DFT results

crystal, case, method, shortest bond from adsorbate N to surface W [Å], largest change in C-N bond length on adsorption [Å], largest change in C-H bond length on adsorption [Å]
HNEtMe adsorbed on bare W(110), "molecular adsorption, coverage 0.88 nm⁻²", r2SCAN+rVV10, 2.32, 0.037, -0.010